Crystal, Symmetry, Theory, Result
Tl2Pt2O7 pyrochlore (110), -, r2SCAN, γ_surf 1.82 J m-2
trigonal Ni26Rh2Pd6Pt43Zn, P3, r2SCAN, density 16.45 g/cm3; ΔE vs. competing phases 7 meV/atom; cohesive energy 5.28 eV/atom; N(EF) 0.49 per eV per atom